We ran TASK on a V_O–NH complex near the a-SiO$_2$/a-InGaZnO$_4$ interface (model 2) (within non-crystalline InGaZnO$_4$, 2.3 Å from interface no. 1) (remark: one site in one model; shallow levels aren't counted; the passivant doesn't stay bonded at the defect; the defect moves or rebonds away from this site; includes a wider rearrangement of the stack; a more oxidized form may be more stable) and found that its q(E$_F$ = E$_{VBM}$), a-InGaZnO$_4$ is 6 e.